Within HISS, vacant N site near the boundary between Al2SiO5 and GaN(0001) (0.8 Å into the GaN from its (000-1) nitrogen-face interface with Al2SiO5 (interface 2)) (remark: one site in one model; one charge is only metastable; includes a wider rearrangement of the stack; the same calculation in HSE06 missed its lab check) is found to have an Et − Ev (0/-1), GaN of 4.12 eV. Within TASK, an N dangling bond (backed by two Si) with added F near the interface of Si3N4 on the polar faces of GaN (5.4 Å from the Ga-face GaN (0001) interface (interface 1) into the amorphous Si3N4) (remark: one site in one model; one charge is only metastable; the glass itself may hold the carrier; a lower structure may be missing; the passivant doesn't stay bonded at the defect; the defect moves or rebonds away from this site; a nearby site is lower; a lower state of another sort isn't counted; the same calculation in HSE06 missed its lab check) is found to have an Et − Ev (0/-1), GaN of -0.35 eV. a near-interface V_Ga for SiO2 on polar-face GaN (GaN side of interface 1, the Ga-face (0001) of GaN facing SiO2, 6.0 Å in, 4 N neighbours) was studied in r²SCAN (remark: one site in one model; a metastable level in HSE06; the defect moves or rebonds away from this site; not converged with the cell's size; an unsure charge correction; the same calculation in HSE06 missed its lab check), where its Et − Ev (+3/+2), GaN equals 0.63 eV.